Formula & Case & Theory & Remark & Result \\
\hline
Cu-Cu contact between fcc (111) faces with interfacial Si at 7.5 at/nm² & layers from bottom to top, close-packed rows in parallel, the two leads related by a twin & DFT (PBEsol) & the same calculation in r2SCAN missed its lab check; an idealized interface; the parted faces rebuild; a lower structure may exist & work of separation for the easiest cleavage plane 2.70 J m-2 \\
HNMe2 adsorbed on bare β-Si3N4(0001) & molecular adsorbate, areal density 0.67 nm⁻² & ωB97M-V//r²SCAN+rVV10 & not checked against measurements; the surface is metastable, as it has a lower form & electronic adsorption energy ΔE_ads, exothermic negative -3.03 eV \\
a regular O atom near the interface of amorphous SiO2 on amorphous InGaZnO4 (model 2) & 1.3 Å into the amorphous InGaZnO4 from interface 2, total charge +1, reaction: O-H → H on another O, sought towards the channel's middle & DFT (r2SCAN) & one path at one site in one model; not checked against measurements & E_TS − E_IS 1.29 eV; activation energy for the reverse reaction, E_a,r 0.28 eV; E_FS − E_IS 1.01 eV \\
CH2CH* → C2H2* + H* on Al/Co-terminated CoAl(110) & - & RPBE//rev-vdW-DF2 & - & activation energy (E_a) relative to the adsorbed reactant state 0.60 eV \\
Ru(0001) + (2×2)-O_hcp at θ = 1/4 & bis(ethylcyclopentadienyl)ruthenium adsorbed, slab cell with a surface area of 1.01 nm² & r²SCAN+rVV10 & crowded by its periodic images & change in surface dipole moment per simulation cell upon adsorption (positive when its positive end faces outward) 0.68 e Å; Δφ on adsorption -1.21 eV; zero-point energy correction to the adsorption energy -0.03 eV; adsorption entropy from harmonic vibrational frequencies at 250 °C and 1 bar -191 J/(mol K) \\
amorphous In-Ga mixed oxide with a molar In-to-Ga ratio of 3:1 & O atom (bonded to 2 In and 1 Ga; 2.92 Å from the defect) at interstitial H (charge -1; as a hydroxyl; nearest metals In at 2.5 Å, In at 2.7 Å, In at 2.7 Å, In at 2.7 Å and In at 2.8 Å) & DFT (r2SCAN) & such values missed their lab check; a learned potential made the glass; it may ionize in a larger cell; metals trap two of the electrons, and in HSE06 such forms are almost never as stable as charge +1 & ¹⁷O QCC (C_Q) 5.13 MHz; EFG tensor asymmetry 0.28 \\
van der Waals stack of 3 WS2 monolayers arranged as AbA CaC AcA & stacking order: bottom → top, anions: uppercase & HSE06-D3(BJ) on r²SCAN+rVV10 geometries & not checked against measurements & potential step (top vacuum minus bottom vacuum) 48.7 mV; vertical electric polarisation P_2D (upwards taken as positive) 0.431 pC/m \\
[Y(H2PO4)(H2O)7]²⁺ complex in water & square antiprismatic, singlet, ligand bound by 1 phosphoryl O, protonated at phosphoryl O ×2; ligand, in any protonation state: phosphate & B3LYP-D4/C-PCM with no outer waters & - & bond length from Y to the ligand's phosphoryl O 2.289 Å; shortest Y–OH2 bond length 2.404 Å; largest Y–O_w bond distance 2.441 Å \\
the aqueous equilibrium [WO3(OH)]⁻ + C3H4O4 ⇌ [WO2(C3H2O4)(OH)(H2O)]⁻ & ligand, in any protonation state: malonate & ωB97M-V/SMD//B3LYP-D4 with 12 explicit outer waters & not checked against measurements, and ωB97M-V/SMD's mean absolute error on binding constants is 1.8 log units & decadic logarithm of K_eq at 25 °C 7.1; standard reaction Gibbs energy at 25 °C -40.4 kJ mol⁻¹ \\
isolated system of one neutral lithium atom and one neutral boron atom & lowest electronic state found, relative to the separated-atom limit & scalar-relativistic PBE0 & not checked against measurements & interaction energy at a separation of 0.25 Å 306.2 eV; interaction energy at a separation of 0.3 Å 211.5 eV; interaction energy at a separation of 0.35 Å 149.6 eV; interaction energy at a separation of 0.4 Å 107.8 eV; interaction energy at a separation of 0.45 Å 79.27 eV; interaction energy at a separation of 0.5 Å 59.42 eV \\
the gas-phase dissociative electron attachment e⁻ + SiF2ClBr → SiFClBr⁻ + F & - & CCSD(T)//ωB97X-D3(BJ) & not checked against measurements & thermochemical threshold at 0 K 3.86 eV \\
reaction AlH2(Cp)* → AlH2* + (Cp)* on Al/Ni-terminated NiAl(110) & - & harmonic transition-state theory on r²SCAN+rVV10//rev-vdW-DF2 & the same calculation in rev-vdW-DF2 missed its lab check on barriers; no saddle was found on the path & base-10 logarithm of the forward reaction rate constant in s⁻¹ at 200 °C 5.7; base-10 logarithm of the forward reaction rate constant in s⁻¹ at 300 °C 7.0; base-10 logarithm of the forward reaction rate constant in s⁻¹ at 400 °C 7.8; log10 of the reverse reaction rate per site in s⁻¹ at unit coverages and 300 °C 9.5; log₁₀ of the surface reaction probability per collision from the gas phase at 300 °C 0.0 \\
Cl substituting for Ti at the metastable form of the coincidence interface of C54 TiSi2(001) with N-terminated TiN(111) & substituting on the most compressed Ti site, one solute atom per 1.38 nm², matched at 7:19 surface cells, rotated by 4.2°, TiN strained by -3.1% and -3.6%, with a the shortest axis and c the longest & DFT (r2SCAN) & not checked against measurements; an idealized interface, with no sites tried inside the TiN; the clean interface may be only metastable; the solute relaxes over 1 Å off that site & E_seg vs. substitutional solute in bulk TiSi2 (E_seg < 0: segregation favored) -1.91 eV \\
bare Si(001)-2×1 surface & reaction AsH3(g) → AsH2* + H* (dissociative adsorption; AsH2 goes to the Si atom and H to the P atom) at the two atoms of one dimer (bare Si and bare P), lateral cell area of 2.36 nm² & transition-state theory on RPBE//r²SCAN+rVV10 & r2SCAN+rVV10 missed its lab check on barriers & log10 of the rate in s⁻¹ per unoccupied site for gas-phase reactant at 1 Torr crossing the barrier at 400 °C -1.1; log10 of the rate in s⁻¹ per unoccupied site for gas-phase reactant at 1 Torr crossing the barrier at 600 °C -0.2; log10 of the rate in s⁻¹ per unoccupied site for gas-phase reactant at 1 Torr crossing the barrier at 800 °C 0.5; log10 of the rate in s⁻¹ per unoccupied site for gas-phase reactant at 1 Torr crossing the barrier at 1000 °C 1.0 \\
N on O's site in amorphous In-Ga oxide (In:Ga = 1:5) & at an O site originally bonded to Ga at 1.87 Å, Ga at 1.91 Å, Ga at 1.92 Å & hybrid DFT (HSE06) & a learned potential made the glass; not checked against measurements, and a related check on crystals missed; one site in one model & (+1/−1) level relative to the valence band maximum 2.47 eV \\
an isolated pair of neutral Se and Ir atoms & lowest electronic state found, spin-unrestricted & scalar-relativistic r²SCAN & - & number of unpaired electrons (n_α − n_β) at r = 0.35 Å 1; number of unpaired electrons (n_α − n_β) at r = 0.4 Å 1; number of unpaired electrons (n_α − n_β) at r = 0.45 Å 1; number of unpaired electrons (n_α − n_β) at r = 0.5 Å 1; number of unpaired electrons (n_α − n_β) at r = 0.6 Å 1; number of unpaired electrons (n_α − n_β) at r = 0.7 Å 1 \\